When the reaction O-H* + Hf(NEtMe)4 → O-Hf(NEtMe)3* + HNEtMe (Hf(NEtMe)4 = tetrakis(ethylmethylamido)hafnium) at a full inhibitor layer of trimethoxy(propyl)silane (bound by Si(nPr)(OMe)3 + H* → SiC5H13O2* + CH4O; 2.8 per nm²), less one molecule per cell, on a-SiO2 with a surface OH coverage of 4.1 per nm² (1.45 nm² cell, gas at 10 Pa) is calculated with transition-state theory on HSE06-D3(BJ)//r²SCAN+rVV10 (remark: not checked against measurements; crowded by its periodic images; from a constrained structure, not a true saddle; one patch of a glass that a learned potential made; the slab has a lower form; with estimated vibrations), the Arrhenius activation energy of the reaction from the adsorbed state (250 °C) is 0.28 eV and the log10 of the rate constant of the reaction from the adsorbed state in s⁻¹ (250 °C) is 6.1.